Simulation summary

We ran HSE06-D3(BJ) on the band of the Si-O stretch of OH bonded to Si (mixed with the motion of the slab's own bonds; the higher in wavenumber of 2 such; one mode per cell) at the reacting site after the step O-HfCl3* + H2O2 → O-HfCl2(OOH)* + HCl (earlier: HfCl4 binds at O-H and loses Cl as HCl) on hydroxylated α-cristobalite SiO2(101) (single silanols, 4.9 OH/nm²) (1.6 nm² cell) (remark: such values missed their lab check in r2SCAN+rVV10; the product may have lower forms) and found that its harmonic frequency is 993 cm⁻¹.
When a vacancy of In next to interstitial F in bixbyite In2O3 [Ia-3] (on the In site with 6 O neighbours at a mean 2.19 Å, net spin 2 μB at charge 0 and 1 μB at charge -1) is calculated with HSE (remark: the same atoms are lower as another defect; one charge is never the lowest (negative U); such values missed their lab check), the E_rel (q = 0, from the q = -1 geometry) is 1.38 eV, the Huang–Rhys factor S for relaxation in charge state 0 from the geometry of charge state -1 is 45, the effective mode energy in charge state 0, one-dimensional 0/-1 configuration coordinate is 27 meV and the effective mode energy in charge state -1, one-dimensional 0/-1 configuration coordinate is 33 meV.
When the transition state of the gas-phase ligand exchange SiH3N(CH3)2 + TiCl4 → SiH2ClN(CH3)2 + TiHCl3 (singlet path) is calculated with ωB97X-D3(BJ), the breaking Si–H bond length is 1.64 angstrom, the breaking-bond Si-H MBO is 0.52, the breaking Ti–Cl bond length is 2.52 angstrom, the breaking-bond Ti-Cl MBO is 0.53, the forming Si–Cl bond length is 2.28 angstrom and the Mayer bond index for the forming Si-Cl bond is 0.73.
We ran PBE0-D3(BJ)//ωB97X-D3(BJ) on the gas-phase ligand exchange TaH3Cp2 + Al(CH3)3 → TaH3(CH3)Cp + Al(CH3)2Cp (remark: not checked against measurements; the saddle lies below the separated products) and found that its ΔH‡ (298 K, singlet path, vs. separated reactants) is 144.4 kJ mol⁻¹.